Computed values

Task: estimate the DFT-PBEsol result for cubic Fe3AlH in #221 (-2.4% uniaxial strain along [110], other dimensions held).
Answer: total magnetic moment per atom 1.22 Bohr magnetons per atom